DFT results

At the r2SCAN+rVV10 level, Rb5S3F (P4/ncc) shows a net magnetic moment of 0.00 μB/atom. According to r²SCAN, AgCuFe2Se4 (I-4, #82) has a net magnetic moment of 0.00 μB/atom. According to r²SCAN, ZnMoN2 (P-6m2, #187) has a net magnetic moment of 0.00 μB/atom. At the r²SCAN level, Ga2NbO5 (P21/m, #11) (remark: the magnetic order is undecided) shows a net magnetic moment of 0.12 μB/atom.